Simulation summary

[harmonic transition-state theory on optB88-vdW//rev-vdW-DF2] surface step NH* + O* → OH* + N* over Co/Si-terminated CoSi2(110) (remark: the same calculation in rev-vdW-DF2 missed its lab check on barriers): log10 of the forward rate constant in s⁻¹ (200 °C, per site at unit coverages) = -2.1, log10 of the forward rate constant in s⁻¹ (300 °C, per site at unit coverages) = 0.7, log10 of the forward rate constant in s⁻¹ (400 °C, per site at unit coverages) = 2.6, log10 of the backward rate constant in s⁻¹ (300 °C, per site at unit coverages) = 13.1
[HSE06 on r2SCAN+rVV10 geometries] rock salt AlN with Ca on 2.08% of the cation sites and O on 2.08% of the anion sites, stress-free, one quasi-random Al47CaN47O cell (remark: the same calculation in r2SCAN+rVV10 missed its lab check): energy relative to the wurtzite phase = 302.9 meV per formula unit